DFT results

At the r2SCAN level, Ba2LaC10O3 (P21/c) shows an elongation of the equilibrium shape of 1.13, a flatness of the equilibrium shape of 6.48, a share of the equilibrium shape on its main form of face of 69 %, a mean surface energy of the equilibrium shape of 0.64 J/m², a formation energy of a 5 nm particle of -0.997 eV per atom and a sphericity of the equilibrium shape of 0.54.